DFT results

CoNi2Ga2Ge [Amm2] by r²SCAN => total magnetic moment per atom 0.00 μB/atom